First-principles data

formula; space group; method; average current spin polarisation with electron–phonon scattering alone [%]; phonon-limited current spin polarization P, maximized over direction [%]; absolute value of the average spin polarisation of the phonon-limited current [%]; minimum eigenvalue of the electron-phonon resistivity tensor ρ_e-ph at room temperature [μΩ-cm]
Th2Zn17-type Sm₂Fe₁₅Al₂; R3̄m, No. 166; DFT (PBEsol); 46; 50; 46; 85.93
ZrFe₄Al intermetallic; F4̄3m, No. 216; DFT (PBEsol); 5; 5; 5; 17.43
nickel silicide Ni₇Si; Fm3̄m, No. 225; DFT (PBEsol); 61; 61; 61; 8.57
Co₇Ni₂ intermetallic; P3̄1m, No. 162; DFT (PBEsol); 95; 95; 95; 2.13
FeNiPt₂ intermetallic; P4/mmm, No. 123; DFT (PBEsol); 84; 85; 84; 4.07
Fe₅Ir intermetallic; Cmmm, No. 65; DFT (PBEsol); 20; 25; 20; 10.56
ScFe₄Ga₄Al₄ intermetallic; I4/mmm, No. 139; DFT (PBEsol); 31; 60; 31; 18.91
CoPd₅ intermetallic; Cmmm, No. 65; DFT (PBEsol); 75; 81; 75; 4.42
Mn₂Co₅SiB₂; P4/mbm, No. 127; DFT (PBEsol); 81; 90; 81; 49.17
Fe2Co2Ge; R-3m; DFT (PBEsol); 79; 80; 79; 6.76
Fe₄Pt intermetallic; I4/m, No. 87; DFT (PBEsol); 86; 87; 86; 3.77
Fe4Co; I4/mmm; DFT (PBEsol); 50; 57; 50; 6.84